[DD-r²SCAN] C in Fd-3m, F on C's site, net spin 1 μB at charge +2 and 0 μB at charge +1 (remark: may be a broken-symmetry spin state; such values missed their lab check): free-to-bound emission linewidth at 0 K (electron capture in charge state +2) = 0.04 eV
[LAK ΔSCF on r²SCAN geometries] amorphous Ga-Zn oxide (Ga:Zn = 2:1), Ga atom (with a share of the trapped electrons; neighbours O at 1.85, 1.87 and 1.98 Å; nearest metal Ga at 2.60 Å; 1.66 Å from the defect) at an O vacancy (charge 0; the missing O was bonded to 2 Ga and 1 Zn; nearest metals Ga at 1.5 Å, Ga at 1.7 Å, Zn at 2.2 Å, Ga at 3.2 Å and Ga at 3.3 Å) (remark: not checked against measurements; a learned potential made the glass): ΔEB(Ga 2p) with respect to the pristine-film Ga average = -0.37 eV
[RPBE-D3//r²SCAN+rVV10] N2O adsorbed on a free monolayer of MoS2, with one top S in 16 missing, coverage 0.72 per nm², intact (remark: not checked against measurements; at best metastable, as a reacted form is lower in r2SCAN+rVV10): adsorption energy E_ads (negative = exothermic) = -1.51 eV
[optB86b-vdW on r²SCAN geometries] TiAl3 in I4/mmm, Na on Al's site, the lowest of the inequivalent sites, rich limits set by the pure elements or spontaneous vacancies, ignoring other compounds (remark: not checked against measurements): solution energy of Na under Ti-rich conditions, relative to bulk Na = 1.96 eV, solution energy of Na under Al-rich conditions, relative to bulk Na = 2.50 eV
[LAK ΔSCF on r²SCAN geometries] a-InGaZnO (In:Ga:Zn = 1:1:2), Zn atom (neighbours O at 1.93, 1.94 and 1.99 Å; H at 1.72 and 1.90 Å; nearest metal Ga at 2.91 Å; 1.72 Å from the defect) at an O vacancy holding two H (charge 0; as two H on metals; the missing O was bonded to 2 In and 2 Zn; nearest metals Zn at 1.8 Å, In at 2.2 Å, In at 2.4 Å, Zn at 3.0 Å and Ga at 3.4 Å) (remark: not checked against measurements; a learned potential made the glass): ΔEB(Zn 2p) with respect to the pristine-film Zn average = -0.67 eV
[B2GP-PLYP-D3(BJ)//ωB97X-D3(BJ)] reaction V(OH)(g) + e⁻ → V(g) + OH⁺(g) + 2e⁻ (remark: not checked against measurements; a ground state's spin is unsure): thermochemical threshold Eth(0 K) = 17.18 eV
[r²SCAN with a full core hole] amorphous In-Ga-Zn oxide (In:Ga:Zn = 3:1:2), O atom (neighbours Ga at 1.81 Å (which has 5 O), Zn at 2.01 Å (4 O), In at 2.09 Å (6 O), In at 2.48 Å (6 O)), defect-free, quenched sample 2, 1 eV broadening, energy scale calibrated to ZnO's measured peak (remark: such values missed their lab check; a learned potential made the glass): O K-edge absorption onset at a cross section of 0.25 Mb = 532.29 eV, spectral centroid Ec of the oxygen K-edge absorption in the range 528 to 548 eV = 538.92 eV, E_peak (O K-edge XAS, peak 1 of 5) = 534.6 eV, O K-edge XAS peak position (peak 2 of 5) = 535.9 eV, oxygen K-edge NEXAFS peak position (3rd peak out of 5) = 539.5 eV, location of the 4th of 5 maxima in the O K-edge absorption cross-section = 541.8 eV
[RPBE//r²SCAN+rVV10] initially clean monoclinic HfO2(-111) with 6.9 × 10¹⁴ O atoms per cm² replaced, each by 2 F atoms, removal of one surface atom as HfF4(g), 1.31 nm² cell (remark: not checked against measurements; an upper bound): energy required for removal at the least strongly held site found, any ligands being taken from the surface = 1.85 eV